{"formula": "bare RuAl(110)", "case": "surface Ru atom (bonded to 6 Al and 4 Ru, and to C of the adsorbate; 0.1 Å above the adsorbate-free surface's top heavy atom) beside reacted SiMe3(OMe) (split into C3H9OSi (on Al and Ru) and CH3 (on Al and Ru)), coverage 1.00 per nm²", "xc": "RPBE ΔSCF on r2SCAN+rVV10 geometries", "remark": "its lab check passed, but had no case like this; other products may be lower", "Ru 3d5/2 BE shift from the substrate signal [eV]": 0.10}